IrNiSi (space group P4/nmm, tetragonal), (001)-oriented surface, 11.9 Å film
functional: HSE06
density of states within about 0.2 eV of the Fermi level: 0.412 states/eV per atom

PtAl₄Ge (space group P4/mmm, tetragonal), (101)-oriented surface, 3.4 Å film
functional: HSE06
density of states within about 0.2 eV of the Fermi level: 0.227 states/eV per atom